compound & symmetry & functional & result \\
\hline
Sr2NiCuSb2 & P-6m2 & r2SCAN+rVV10 & ε″ (interband, 0.5 eV) 12; ε″ (interband, 0.75 eV) 18; ε″ (interband, 1 eV) 9.7; ε″ (interband, 1.25 eV) 6.8; ε″ (interband, 1.5 eV) 5.4; ε″ (interband, 2 eV) 8.0 \\
ScNi2Zn & I4/mmm & r2SCAN & ε″ (interband, 3 eV) 8.6; ε″ (interband, 5 eV) 7.4 \\
Mg$_{7}$Ag$_{2}$Zn$_{2}$ & Imm2, orthorhombic & r2SCAN & ε″ (interband, 3 eV) 4.2; ε″ (interband, 5 eV) 1.1 \\
Ba$_{2}$Mg$_{4}$InSn$_{3}$ & P$\bar{4}$m2, tetragonal & r2SCAN & ε″ (interband, 3 eV) 18; ε″ (interband, 5 eV) 4.3 \\
LaNi$_{2}$Al & P6$_{3}$/mmc, hexagonal & r2SCAN & ε″ (interband, 3 eV) 11; ε″ (interband, 5 eV) 6.4 \\
Ca2Ni3Zn2 & C2/m & r2SCAN & ε″ (interband, 0.5 eV) 62; ε″ (interband, 0.75 eV) 40; ε″ (interband, 1 eV) 35; ε″ (interband, 1.25 eV) 28; ε″ (interband, 1.5 eV) 25; ε″ (interband, 2 eV) 18 \\
Mn$_{2}$TaAl & P4/mmm, tetragonal & r2SCAN & ε″ (interband, 3 eV) 17; ε″ (interband, 5 eV) 10 \\
MoAl$_{2}$ & Cmcm, orthorhombic & r2SCAN & ε″ (interband, 0.5 eV) 13; ε″ (interband, 0.75 eV) 23; ε″ (interband, 1 eV) 18; ε″ (interband, 1.25 eV) 14; ε″ (interband, 1.5 eV) 13; ε″ (interband, 2 eV) 14 \\
TaFe$_{4}$In & F$\bar{4}$3m, cubic & r2SCAN & ε″ (interband, 0.5 eV) 88; ε″ (interband, 0.75 eV) 60; ε″ (interband, 1 eV) 43; ε″ (interband, 1.25 eV) 30; ε″ (interband, 1.5 eV) 37; ε″ (interband, 2 eV) 23 \\
Ti$_{8}$C$_{4}$Bi & C2/m, monoclinic & r2SCAN & ε″ (interband, 3 eV) 15; ε″ (interband, 5 eV) 10 \\
Mg2TiAl5 & I4/mmm & r2SCAN & ε″ (interband, 0.5 eV) 57; ε″ (interband, 0.75 eV) 44; ε″ (interband, 1 eV) 41; ε″ (interband, 1.25 eV) 47; ε″ (interband, 1.5 eV) 47; ε″ (interband, 2 eV) 33 \\
TaSn & P213 & r2SCAN & ε″ (interband, 0.5 eV) 49; ε″ (interband, 0.75 eV) 27; ε″ (interband, 1 eV) 25; ε″ (interband, 1.25 eV) 23; ε″ (interband, 1.5 eV) 21; ε″ (interband, 2 eV) 18 \\
NbPt$_{2}$Se$_{3}$ & P2$_{1}$/m, monoclinic & r2SCAN+rVV10 & ε″ (interband, 0.5 eV) 15; ε″ (interband, 0.75 eV) 16; ε″ (interband, 1 eV) 18; ε″ (interband, 1.25 eV) 14; ε″ (interband, 1.5 eV) 11; ε″ (interband, 2 eV) 12 \\
AgMnSeF$_{2}$ & P4/mmm, tetragonal & r2SCAN & ε″ (interband, 0.5 eV) 5.6; ε″ (interband, 0.75 eV) 4.3; ε″ (interband, 1 eV) 3.0; ε″ (interband, 1.25 eV) 1.3; ε″ (interband, 1.5 eV) 0.63; ε″ (interband, 2 eV) 0.15 \\
Hf$_{2}$ZrAu$_{6}$ & C2/m, monoclinic & r2SCAN & ε″ (interband, 0.5 eV) 51; ε″ (interband, 0.75 eV) 35; ε″ (interband, 1 eV) 25; ε″ (interband, 1.25 eV) 21; ε″ (interband, 1.5 eV) 19; ε″ (interband, 2 eV) 18 \\
La$_{7}$Ag & Fm$\bar{3}$m, cubic & r2SCAN & ε″ (interband, 3 eV) 7.7; ε″ (interband, 5 eV) 4.2 \\